Computed values

Within transition-state theory on rev-vdW-DF2//r2SCAN+rVV10, (cyclopentadienyl)tris(dimethylamido)hafnium adsorbed on a full inhibitor layer of butyltrihydroxysilane (bound by Si(nBu)(OH)3 + H* → SiC4H11O2* + H2O; 2.8 per nm²), less one molecule per cell, on amorphous SiO2 with 4.1 OH per nm² (1.45 nm² cell) (remark: not checked against measurements; a better pose may have been missed; one patch of a glass that a learned potential made; the slab has a lower form; with estimated vibrations) is found to have a common logarithm of k_des in s⁻¹ for the molecularly adsorbed species leaving intact at 150 °C of 11.9.

HfI4 adsorbed on a full inhibitor layer of aniline (bound by aniline + OH* → C6H6N* + H2O; 4.2 per nm²) on amorphous HfO₂ surface bearing 6.7 OH groups per nm² (surface cell area 1.19 nm²) was studied in transition-state theory on r2SCAN+rVV10 (remark: not checked against measurements; one patch of a glass that a learned potential made; with estimated vibrations), where its common logarithm of k_des in s⁻¹ for the molecularly adsorbed species leaving intact at 150 °C equals 12.2.

Within transition-state theory on optB88-vdW//r2SCAN+rVV10, HfI4 adsorbed on a full inhibitor layer of butanal (bound by butanal → C4H7O* + ½ H2; 4.0 per nm²) on bare W(110) (1.48 nm² cell) (remark: not checked against measurements; with estimated vibrations) is found to have a common logarithm of k_des in s⁻¹ for the molecularly adsorbed species leaving intact at 150 °C of 12.9.

HfCl4 adsorbed on a full inhibitor layer of (dimethylamino)trimethylsilane (bound by SiMe3(NMe2) + H* → SiC3H9* + C2H7N; 3.9 per nm²) on amorphous Ta₂O₅ surface bearing 4.7 OH groups per nm² (surface cell area 1.27 nm²) was studied in transition-state theory on r2SCAN+rVV10 (remark: not checked against measurements; one patch of a glass that a learned potential made; the slab has a lower form; with estimated vibrations), where its common logarithm of k_des in s⁻¹ for the molecularly adsorbed species leaving intact at 150 °C equals 12.9.

Tetrakis(dimethylamido)hafnium adsorbed on a full inhibitor layer of ethanethiol (bound by EtSH → C2H5S* + ½ H2; 6.3 per nm²) on bare Ru(0001) (1.57 nm² cell) was studied in transition-state theory on optB88-vdW//r2SCAN+rVV10 (remark: not checked against measurements; with estimated vibrations), where its common logarithm of k_des in s⁻¹ for the molecularly adsorbed species leaving intact at 150 °C equals 11.1 and its common logarithm of k_des in s⁻¹ for the molecularly adsorbed species leaving intact at 250 °C equals 12.7.

Within transition-state theory on r2SCAN+rVV10, an inhibitor layer of 1,3-diisopropylimidazol-2-ylidene (bound by IiPr → IiPr*) on pristine Cu(111) (grafting density 0.7 molecules/nm², 1.48 nm² simulation cell) (remark: this method missed its lab check on layers' densities and losses) is found to have a common logarithm of k_des in s⁻¹ for the molecularly adsorbed species leaving intact at 150 °C of -8.6, a common logarithm of k_des in s⁻¹ for the molecularly adsorbed species leaving intact at 250 °C of -3.5, a common logarithm of k_des in s⁻¹ for the molecularly adsorbed species leaving intact at 350 °C of -0.1 and a common logarithm of k_des in s⁻¹ for the molecularly adsorbed species leaving intact at 450 °C of 2.4.

MoO2Cl2 adsorbed on a full inhibitor layer of hexanethiol (bound by HexSH + OH* → C6H13S* + H2O; 4.5 per nm²), less one molecule per cell, on amorphous Al₂O₃ surface bearing 7.2 OH groups per nm² (surface cell area 1.11 nm²) was studied in transition-state theory on optB88-vdW//r2SCAN+rVV10 (remark: not checked against measurements; one patch of a glass that a learned potential made; the slab has a lower form; with estimated vibrations), where its common logarithm of k_des in s⁻¹ for the molecularly adsorbed species leaving intact at 250 °C equals 11.6 and its common logarithm of k_des in s⁻¹ for the molecularly adsorbed species leaving intact at 400 °C equals 12.7.

Bis(tert-butylimido)bis(dimethylamido)molybdenum adsorbed on a full inhibitor layer of trimethoxy(propyl)silane (bound by Si(nPr)(OMe)3 → SiC5H13O2* + CH3O*; 1.7 per nm²) on clean TiN (100) facet (surface cell area 1.78 nm²) was studied in transition-state theory on r2SCAN+rVV10 (remark: not checked against measurements; its electronic state is in doubt; with estimated vibrations), where its common logarithm of k_des in s⁻¹ for the molecularly adsorbed species leaving intact at 150 °C equals 12.5.

Within transition-state theory on HSE06-D3(BJ)//r2SCAN+rVV10, tricarbonyl(trimethylenemethane)ruthenium adsorbed on a full inhibitor layer of benzenethiol (bound by PhSH + NH2* → C6H5S* + NH3; 3.4 per nm²), less one molecule per cell, on a-Si₃N₄ with 4.3 NH₂/nm² and 4.3 NH/nm² (surface cell area 1.16 nm²) (remark: not checked against measurements; one patch of a glass that a learned potential made; the slab has a lower form; with estimated vibrations) is found to have a common logarithm of k_des in s⁻¹ for the molecularly adsorbed species leaving intact at 150 °C of 12.0.